compound; space group; system; method; remark; result
Ir; Fm-3m; Al-Al pair (Al on Ir's site), 108-site supercell, 2.82 Å apart, on lattice sites 2.72 Å apart, sharing 4 host neighbours; PBEsol on rescaled r2SCAN geometries; the same calculation in r2SCAN missed its lab check on indium's pairs in Cu and Ag; binding energy E_b (positive values indicate an attractive interaction) -0.140 eV
one Y atom on free-standing monolayer h-BN with a four-atom hole (one N and its three neighbours); -; -; HSE06+rVV10 on r2SCAN+rVV10 geometries; the same calculation in r2SCAN+rVV10 missed its lab check; "E_bind at the most favourable binding site, free-atom reference, positive when bound 12.94 eV; saddle-point energy for permeation relative to the free atom -12.95 eV; energy of the most strongly bound site measured from the adatom state on the pristine sheet -12.42 eV; saddle-point energy for permeation through the sheet, relative to an adatom on the pristine sheet -12.42 eV"